DFT results

compound  method  adatom–Pd bond length (shortest) at the most stable site [angstrom]  adsorption height at the most stable site, measured from the clean surface's topmost atom [angstrom]  Bader charge at the most stable site [e]  adatom local spin magnetic moment, magnitude, by Hirshfeld analysis at the energetically most favourable site [Bohr magnetons]  E(hcp) − E(fcc) [eV]
Na/Pd(111) (single adatom)  PBEsol  2.87  2.38  0.83  0.00  -0.005